Computed values

Crystal	Space group	Functional	Result
Nb2RhAl3	P63/mmc	r²SCAN	K0 175 GPa
K2Gd2Sb2Se9	C2/m	r²SCAN+rVV10	Bader partial charge averaged over K sites 0.81 e; Bader partial charge averaged over Gd sites 1.84 e; Bader partial charge averaged over Sb sites 1.00 e; Bader partial charge averaged over Se sites -0.81 e